Crystal; Symmetry; measured; Method; Result
Cu; Fm-3m; shear modulus = 44 GPa (approximate), Young's modulus = 130 GPa (fcc), C11 = 168.4 GPa (single crystal, 300 K, adiabatic), C12 = 122 GPa (cubic, single crystal, 298 K, adiabatic); DFT-PBE; "N(E) within ~0.2 eV of EF 0.304 states/eV per atom; average Fermi velocity 10.91 10⁵ m/s; arithmetic mean of the Voigt and Reuss shear moduli 50.55 GPa; Young's modulus (Voigt–Reuss–Hill average) 135.3 GPa; C11 174.6 GPa; C12 122.1 GPa"
L12 Al3Li; -; -; DFT (LDA); "N(E) within ~0.2 eV of EF 0.320 states/eV per atom; average Fermi velocity 11.65 10⁵ m/s"